Calculations on the reaction Hf(OtBu)4 → Hf(OtBu)3* + OtBu* (Hf(OtBu)4 = tetrakis(tert-butoxo)hafnium) at a full inhibitor layer of acetylacetone (enol) (bound by Hacac → C5H7O2* + ½ H2; 2.7 per nm²), less one molecule per cell, on bare Cu(111) (1.48 nm² cell, gas at 10 Pa) with transition-state theory on optB88-vdW//r2SCAN+rVV10 (remark: not checked against measurements; a product has no bond to the surface, and might desorb; an unconfirmed saddle; includes a rearrangement of the surface; the inhibitors move aside, over an unknown barrier; with estimated vibrations) yield a log10 of the backward rate constant (s⁻¹) at 250 °C of -3.1.
Calculations on the reaction SiClF3* → SiF3* + Cl* on Si-terminated NbSi2(10-12) with harmonic transition-state theory on RPBE//rev-vdW-DF2 (remark: the reactant is unbound in this method, so this means little) yield a base-10 logarithm of the forward reaction rate constant in s⁻¹ at 200 °C of 4.5, a base-10 logarithm of the forward reaction rate constant in s⁻¹ at 300 °C of 5.8 and a base-10 logarithm of the forward reaction rate constant in s⁻¹ at 400 °C of 6.8.
Calculations on a Hf atom (bonded to 4 Cl, and to 2 Si and 2 Ti of the surface) of intact adsorbed HfCl4 on pristine C54 TiSi2(001) (coverage 0.64 per nm²) with PBEsol ΔSCF on r2SCAN+rVV10 geometries (remark: not checked against measurements; the thin slab distorts; the surface is metastable, as it has a lower form; partly dissociated, with a bond stretched by over 18%; less sure for a transition metal in a compound) yield a work-function-corrected Hf 4f7/2 binding energy shift vs. Hf with 4 bonded Cl neighbours in HfCl4 vapour (Φ of the adsorbate-free surface added) of -4.94 eV.
With ωB97M-V//ωB97X-D3(BJ), we obtain for the gas-phase dissociation LaCl3(AsH3) → LaCl3 + AsH3 (remark: not checked against measurements) a 0 K bond dissociation energy of 0.55 eV.
Calculations on an interstitial gold atom in wurtzite GaN (P6_3mc) (in its lowest form at each charge) with DD-r2SCAN (remark: not checked against measurements) yield a minimum eigenvalue of the elastic dipole tensor P(q = +2), electron chemical potential at the VBM (positive for a defect that expands the host) of 28.0 eV, an intermediate principal value of the elastic dipole tensor (positive = expansive) for charge state +2, Fermi level at the VBM of 29.6 eV and a largest elastic dipole eigenvalue at charge +2, Fermi energy at the valence-band maximum (positive if the lattice expands) of 38.0 eV.
With HSE06 (relaxed in HSE06), we obtain for the F_O defect in amorphous InGaZnO4 with a low mass density of 5.53 g cm⁻³ (at an O site originally bonded to Ga at 1.91 Å, Zn at 2.01 Å, Zn at 2.03 Å, Zn at 2.19 Å) (remark: a learned potential made the glass; not checked against measurements; one site in one model) an energy of the oxygen vacancy filling reaction with half a molecule of F2 (defect charge 0 unfilled and +1 filled, Fermi level at the conduction band minimum, negative if favoured) of -4.81 eV and an energy of the oxygen vacancy filling reaction with half a molecule of F2 (defect charge +2 unfilled and +1 filled, Fermi level at the conduction band minimum, negative if favoured) of -4.67 eV.
With r2SCAN+rVV10, we obtain for a loss peak (mostly the Ge-H stretch of GeH bonded to three Si; the lower in wavenumber of 2 such) in the infrared difference spectrum (after less before, reacting groups only, field normal to the surface, 20 cm-1 line width) of the step H* + H* → H2(g) (at neighbouring atoms of two dimers in one row (Ge-H and Ge-H)) on 2×1 Si(001) surface (clean except at the reaction site) (2.4 nm² cell) (remark: not checked against measurements; this method's intensities are noisy on Si and Ge, and weak ones by twofold or more; the product may have lower forms) a per-cell reduction in infrared intensity IIR, from peak height as a single-line equivalent of 20 km/mol.
Calculations on Rh(CH2CHCH) adsorbed on Si-terminated MnP-type RhSi(011) (axes b < a < c) with rev-vdW-DF2 yield a longest intra-adsorbate C-C bond length of 1.44 angstrom.